Q: What does DFT (PBEsol) give for Cu2PdAuSn2 [I4mm] (1 + 1 superlattice)?
A: The K0 is 123 GPa.